Computed values

Calculations on an isolated sheet of PtTe2 (uniaxial ε = +1.5% along the shortest lattice translation) with DFT (PBE) yield an average nearest-neighbor distance of 2.714 Å, a thickness d from the bottommost to the topmost atom of 2.774 Å, a minimum first-shell distance around Te of 2.714 Å, a maximum first-shell Te–neighbour separation r_max of 2.725 Å and a resulting in-plane strain in the transverse direction of -0.415 %.